DFT results

Ru(0001) (clean surface), reaction AlEt3 → AlEt2* + Et* (AlEt3 = triethylaluminium), in-plane cell area 1.01 nm², pressure of the gas 10 Pa
functional: transition-state theory on optB88-vdW//r2SCAN+rVV10
remark: r2SCAN+rVV10 missed its lab check on sticking probabilities; an upper limit; no saddle was found; other bonds change too
base-10 logarithm of the per-site net rate in s⁻¹ at 150 °C, assuming no competing reactions: 4.4
base-10 logarithm of the per-site net rate in s⁻¹ at 250 °C, assuming no competing reactions: 4.3
base-10 logarithm of the per-site net rate in s⁻¹ at 350 °C, assuming no competing reactions: 4.3
base-10 logarithm of the per-site net rate in s⁻¹ at 450 °C, assuming no competing reactions: 2.5

p(2×2) asymmetric-dimer reconstruction of clean Si(100), Si atom (bonded to 3 Cl and Si) of intact adsorbed Si2Cl6, adsorbed at a surface density of 0.85 × 10¹⁴ per cm²
functional: r2SCAN ΔSCF on r2SCAN+rVV10 geometries
remark: not checked against measurements; at best metastable, as a reacted form is lower; less sure, as electrons probably drifted into a level that the hole pulls down
ΔEB(Si 2p3/2) relative to Si coordinated by 3 Cl and one Si in Si2Cl6 gas: -2.08 eV
ΔBE_final-state(Si 2p3/2) vs. Si bonded to 3 Cl and Si in Si2Cl6(g): -1.65 eV

pristine surface of amorphous InGaZnO4, surface Zn atom (bonded to 3 O, and to N of the adsorbate; 1.6 Å below the adsorbate-free surface's top heavy atom) beside intact adsorbed pyridine, adsorbed at a surface density of 0.86 × 10¹⁴ per cm²
functional: PBEsol ΔSCF on r2SCAN+rVV10 geometries
remark: its lab check passed, but had no case like this; one small patch, and a learned potential made the glass; its calibration, in a metal, may not carry over
Zn 2p3/2 XPS binding energy referred to the vacuum level of the surface before adsorption and calibrated to a single measured peak: 1027.22 eV

wurtzite gallium(III) nitride, W_Ga, total spin moment of 0 μB in the +3 charge state and 1 μB in the +2 charge state
functional: r²SCAN
remark: this method missed its lab check
charge-state transition level (3+/2+) referenced to the VBM: 1.02 eV
charge-state transition level (3+/2+) under the CBM: 1.34 eV

ScCp3 adsorbed on hydroxylated α-Al2O3(0001), with 15.3 bridging OH per nm², coverage 0.73 per nm², intact
functional: HSE06-D3//r2SCAN+rVV10
remark: not checked against measurements
adsorption energy (negative if bound): -1.00 eV

zirconium-doped HfO2 in the polar Pca2_1 phase, Zr on 75% of cation sites, zero stress, single Zr24Hf8O64 SQS cell, homogeneous polarization switching with polar and spacer layers interchanged
functional: r2SCAN+rVV10
remark: another path to the same state is lower
cell volume per cation at the saddle point: 36.08 Å^3
computed VBM–CBM gap (at the transition state): 5.16 eV

α-cristobalite SiO2(101) with 4.9 single silanols per nm², reaction O-H* + SiMe3(NMe2) → O-SiMe3* + HNMe2 (SiMe3(NMe2) = (dimethylamino)trimethylsilane), 1.63 nm² cell
functional: HSE06-D3(BJ)//r2SCAN+rVV10
remark: r2SCAN+rVV10 missed its lab check on barriers
energy barrier with respect to the adsorbed state: 0.63 eV
transition-state energy relative to the separated reactants: -0.42 eV

monoclinic HfO2(-111) hydroxylated to 2.3 bridged and 2.3 terminal OH groups/nm², C atom (bonded to 3 H and C) of intact adsorbed BuNH2, adsorbed at a surface density of 0.76 × 10¹⁴ per cm²
functional: HSE06 ΔSCF on r2SCAN+rVV10 geometries
remark: its lab check passed, but had no case like this
C 1s XPS binding energy referred to the vacuum level of the surface before adsorption and calibrated to a single measured peak: 290.16 eV